{"formula": "zinc-blende InP", "sg": "F-43m", "case": "Be on In's site next to P on In's site, charge +1", "xc": "r2SCAN meta-GGA", "average partial charge from Bader analysis of 2 indium atoms 3.5 Å away from the defect center [e]": 0.82, "net Bader charge of one phosphorus atom located 4.0 Å from the centre of the defect [e]": -1.05, "net Bader charge of one phosphorus atom located 4.1 Å from the centre of the defect [e]": -0.56, "average partial charge from Bader analysis of 2 indium atoms 5.4 Å away from the defect center [e]": 0.82, "average partial charge from Bader analysis of 2 indium atoms 5.5 Å away from the defect center [e]": 0.82, "net Bader charge of one indium atom located 6.1 Å from the centre of the defect [e]": 0.83}